According to r2SCAN+rVV10, Mg2MnTe3 (Cc, #9) has a Mg root mean square displacement (1D RMSD) at 298 K of 0.144 angstrom, a Mn root mean square displacement (1D RMSD) at 298 K of 0.140 angstrom and a Te root mean square displacement (1D RMSD) at 298 K of 0.132 angstrom. According to r2SCAN+rVV10, AgZnInTe3 (Cm, #8) has an Ag root mean square displacement (1D RMSD) at 298 K of 0.176 angstrom, a Zn root mean square displacement (1D RMSD) at 298 K of 0.142 angstrom, an In root mean square displacement (1D RMSD) at 298 K of 0.133 angstrom and a Te root mean square displacement (1D RMSD) at 298 K of 0.129 angstrom. According to r2SCAN+rVV10, NbP2S6 (P1) has a Nb root mean square displacement (1D RMSD) at 298 K of 0.099 angstrom, a P root mean square displacement (1D RMSD) at 298 K of 0.095 angstrom and a S root mean square displacement (1D RMSD) at 298 K of 0.113 angstrom. According to r2SCAN+rVV10, NiIn2Se4 (P1, #1) has a Ni root mean square displacement (1D RMSD) at 298 K of 0.121 angstrom, an In root mean square displacement (1D RMSD) at 298 K of 0.120 angstrom and a Se root mean square displacement (1D RMSD) at 298 K of 0.117 angstrom. According to r2SCAN+rVV10, Mg2TeSe (Cm) has a Mg root mean square displacement (1D RMSD) at 298 K of 0.134 angstrom, a Te root mean square displacement (1D RMSD) at 298 K of 0.127 angstrom and a Se root mean square displacement (1D RMSD) at 298 K of 0.121 angstrom. At the r2SCAN+rVV10 level, Mg2CdTe3 (Cc, #9) shows a Mg root mean square displacement (1D RMSD) at 298 K of 0.143 angstrom, a Cd root mean square displacement (1D RMSD) at 298 K of 0.152 angstrom and a Te root mean square displacement (1D RMSD) at 298 K of 0.131 angstrom. At the r2SCAN+U level, CeBr3 (P63/m) shows a Ce root mean square displacement (1D RMSD) at 298 K of 0.109 angstrom and a Br root mean square displacement (1D RMSD) at 298 K of 0.117 angstrom. At the r2SCAN+rVV10 level, AgMgInSe3 (Cm) shows an Ag root mean square displacement (1D RMSD) at 298 K of 0.201 angstrom, a Mg root mean square displacement (1D RMSD) at 298 K of 0.140 angstrom, an In root mean square displacement (1D RMSD) at 298 K of 0.131 angstrom and a Se root mean square displacement (1D RMSD) at 298 K of 0.137 angstrom. According to r2SCAN+rVV10, Cu2CdSnTe3S (Cm, #8) has a Cu root mean square displacement (1D RMSD) at 298 K of 0.140 angstrom, a Cd root mean square displacement (1D RMSD) at 298 K of 0.134 angstrom, a Sn root mean square displacement (1D RMSD) at 298 K of 0.108 angstrom, a Te root mean square displacement (1D RMSD) at 298 K of 0.112 angstrom and a S root mean square displacement (1D RMSD) at 298 K of 0.111 angstrom. At the r2SCAN+U level, SmCrO4 (I4122) shows a Sm root mean square displacement (1D RMSD) at 298 K of 0.070 angstrom, a Cr root mean square displacement (1D RMSD) at 298 K of 0.069 angstrom and an O root mean square displacement (1D RMSD) at 298 K of 0.098 angstrom. At the r2SCAN+rVV10 level, C5H9N2O8Tm (C222_1, #20) shows a N root mean square displacement (1D RMSD) at 298 K of 0.192 angstrom, a H root mean square displacement (1D RMSD) at 298 K of 0.271 angstrom, a Tm root mean square displacement (1D RMSD) at 298 K of 0.091 angstrom, a C root mean square displacement (1D RMSD) at 298 K of 0.145 angstrom and an O root mean square displacement (1D RMSD) at 298 K of 0.149 angstrom. According to r2SCAN, Ca5MnP4 (Cm, #8) has a Ca root mean square displacement (1D RMSD) at 298 K of 0.111 angstrom, a Mn root mean square displacement (1D RMSD) at 298 K of 0.098 angstrom and a P root mean square displacement (1D RMSD) at 298 K of 0.102 angstrom. According to r2SCAN, SrHg2F8 (I422, #97) has a Sr root mean square displacement (1D RMSD) at 298 K of 0.123 angstrom, a Hg root mean square displacement (1D RMSD) at 298 K of 0.126 angstrom and a F root mean square displacement (1D RMSD) at 298 K of 0.172 angstrom. According to r2SCAN, BaGa2SiS6 (P1, #1) has a Ba root mean square displacement (1D RMSD) at 298 K of 0.144 angstrom, a Ga root mean square displacement (1D RMSD) at 298 K of 0.100 angstrom, a Si root mean square displacement (1D RMSD) at 298 K of 0.093 angstrom and a S root mean square displacement (1D RMSD) at 298 K of 0.107 angstrom. According to r2SCAN, FeSi-type OsSi has an Os root mean square displacement (1D RMSD) at 298 K of 0.054 angstrom and a Si root mean square displacement (1D RMSD) at 298 K of 0.065 angstrom. At the r2SCAN level, Mn4P6ON12 (I-43m, #217) shows a Mn root mean square displacement (1D RMSD) at 298 K of 0.078 angstrom, a P root mean square displacement (1D RMSD) at 298 K of 0.055 angstrom, an O root mean square displacement (1D RMSD) at 298 K of 0.076 angstrom and a N root mean square displacement (1D RMSD) at 298 K of 0.069 angstrom.